Compound & Symmetry & System & Functional & Remark & Result \\
\hline
an O vacancy near the interface of Al2O3 on 4H-SiC(0001) & - & 0.8 Å into the amorphous Al2O3 from interface 1, the Si face, (0001), of 4H-SiC against Al2O3, at a site bonded to 1 Al + 1 Si & DFT-r2SCAN & one site in one model; shallow levels aren't counted; includes a wider rearrangement of the stack; a lower structure may be missing & stable charge state in the p-type limit (E$_{F}$ at the top of the 4H-SiC valence band) 2 e; stable charge state at the CBM of 4H-SiC 0.00 e \\
indium gallium oxide (amorphous, 1 In per 1 Ga) & - & In atom (neighbours O at 2.05, 2.14, 2.39 and 2.49 Å; nearest metal Ga at 3.24 Å; 2.65 Å from the defect) with the most spin in its sphere at an O vacancy holding one H (charge 0; as H on metal; the missing O was bonded to 2 In and 1 Ga; nearest metals Ga at 1.8 Å, In at 2.3 Å, In at 2.6 Å, In at 3.7 Å and In at 3.7 Å) & HSE06 on r2SCAN geometries & not checked against measurements; a learned potential made the glass; it may ionize in a larger cell; this method's Ga and In couplings were 30 to 70% too small in two measured radicals; the isotropic part lacks core polarization; this form is never the stable one in HSE06 & ¹¹⁵In Fermi contact hyperfine coupling 7826 MHz; principal ¹¹⁵In hyperfine coupling constant of least magnitude 7758 MHz; ¹¹⁵In hyperfine interaction along the principal axis of second-strongest coupling 7764 MHz; principal hyperfine parameter A$_{ii}$ of ¹¹⁵In (largest in magnitude) 7955 MHz \\
a-Si$_{3}$N$_{4}$ with 4.3 NH$_{2}$/nm² and 4.3 NH/nm² & - & reaction C2H2N3* + H2 → triazole + H* at a full inhibitor layer of 1,2,4-triazole (bound by triazole + NH2* → C2H2N3* + NH3; 3.4 per nm²), lateral cell area: 1.16 nm² & r2SCAN+rVV10 & one patch of a glass that a learned potential made; the slab has a lower form & lower bound on the imaginary frequency of the transition state 133 cm-1; zero-point energy correction to the transition-state energy relative to the separated reactants -0.03 eV \\
2H-WS$_{2}$ & #194 & manganese interstitial defect & r2SCAN+rVV10 with HSE06 band edges & a lower state may be missing; a charge may not be stable & 0–0 transition energy for hole capture starting from charge state +1 0.98 eV; d$_{FC}$ (hole capture, initial charge state +1) 0.04 eV; emission bandwidth at room temperature for hole capture by a center of charge +1 0.10 eV \\
ZrN & #225 & F$_{\mathrm{i}}$ migration, P_HF = P_H$_{2}$ = 1 bar, hypothetical dilute solution with compound formation suppressed & PBEsol + harmonic transition-state theory on rescaled r2SCAN geometries and vibrations & not checked against measurements & log₁₀[Φ/(atoms m⁻¹ s⁻¹)] at 100 °C -48.9; log₁₀[Φ/(atoms m⁻¹ s⁻¹)] at 400 °C -19.3; log₁₀[Φ/(atoms m⁻¹ s⁻¹)] at 800 °C -5.5 \\
pristine monoclinic HfO$_{2}$(001) & - & etch step *Hf + *OH + HBr(g) → *Hf-Br + H2O(g) (HBr turning OH into H2O; once the site has reacted with 1 HBr), lateral cell area of 1.06 nm² & ωB97M-V//r2SCAN+rVV10 & not checked against measurements; the reference surface relaxed to a lower form; the surface is metastable, as it has a lower form & adsorption energy before reaction (negative if bound) -0.70 eV; ΔE$_{rxn}$ (separated reactants → separated products) -0.16 eV; energy change from the separated reactants to the products as adsorbed, desorption not included -0.43 eV; desorption energy of the product molecule 0.28 eV \\
gas-phase dissociative ionization e⁻ + InCpMe → InCp⁺ + CH3 + 2 e⁻ & - & - & B2GP-PLYP-D3(BJ)//ωB97X-D3(BJ) & not checked against measurements & thermochemical threshold at 0 K 7.88 eV \\
oxygen vacancy in a stack of (001)-oriented monoclinic HfO$_{2}$ between two TaN(001) electrodes & - & in monoclinic HfO$_{2}$, 4.4 Å from the outermost electrode layer at interface 1, site with 3 Hf nearest neighbours, areal density 7.5×10¹³ cm⁻² & DFT-r2SCAN & one site in one model & minimum Hf-Hf distance across the vacant site 3.42 Å \\
Ir(acac)(CO) + Si$_{2}$H$_{6}$ → Ir(SiH$_{3}$)$_{2}$(acac)(CO) (oxidative addition, gas phase) & - & acac: acetylacetonate & r2SCAN-D4//ωB97X-D3(BJ) & the same calculation in ωB97M-V missed its lab check on transition metals' reaction enthalpies & ΔH of reaction at 298 K -295.2 kJ mol⁻¹ \\
[Y(C$_{6}$H$_{5}$O$_{7}$)(H$_{2}$O)$_{5}$](aq) & - & dodecahedral, singlet, ligand bound by 1 alcohol OH and 2 carboxyl O, protonated at coordinated alcohol O; ligand, in any protonation state: citrate & ωB97M-V/SMD//B3LYP-D4 with no outer waters & - & energy of the highest occupied molecular orbital -9.682 eV; lowest virtual orbital energy ε$_{L}$ (possibly a diffuse state) 0.474 eV; implicit-solvent free energy of solvation -469.1 kJ mol⁻¹; total dipole moment 36.19 D \\
amorphous phase of In-Ga-Zn-O with 2:1:3 cation stoichiometry & - & O atom (bonded to 3 In and 2 Zn; 2.66 Å from the defect) at interstitial H (charge -1; as H on metal; nearest metals In at 1.8 Å, In at 2.5 Å, In at 2.9 Å, In at 3.2 Å and Zn at 3.3 Å) & LAK on r2SCAN geometries & such values missed their lab check; a learned potential made the glass; usually not the lowest form at this charge & C_Q (e²qQ/h) of ¹⁷O 1.34 MHz \\
the reaction Ir(CH2CHCH2)3* + H* → Ir(CH2CHCH2)2* + CH3CHCH2* on Ir(111) & - & - & rev-vdW-DF2 & this method missed its lab check; only an estimate, as no saddle converged & activation barrier with respect to the separately adsorbed reactants 0.83 eV \\